* Y2O2(CN2) [P-3m1]: r2SCAN formation energy per atom -2.40 eV atom⁻¹
* Ba2ZnSb2 [Ibam]: HSEsol formation energy per atom -1.04 eV atom⁻¹
* ordered ZnBeSe1.5S0.5 [C2]: r2SCAN formation energy per atom -0.93 eV atom⁻¹
* KLaTaMoO6 [P1]: r2SCAN formation energy per atom -2.85 eV atom⁻¹
* Ag4WTe4 [P-3m1]: r²SCAN+rVV10 formation energy per atom 0.12 eV atom⁻¹
* Al4Mo6O15 [R-3c]: r²SCAN+U formation energy per atom -2.49 eV atom⁻¹
* La2HfO4 [P63/mmc]: r2SCAN formation energy per atom -3.28 eV atom⁻¹
* Co(IO3)4 [P21]: r²SCAN+U formation energy per atom -0.37 eV atom⁻¹